Simulation summary

MACE-MPA-0 (machine-learned potential) run on ZrSnO4 (Cmmm, no. 65) finished: cell volume per atom = 13.0 Å³ per atom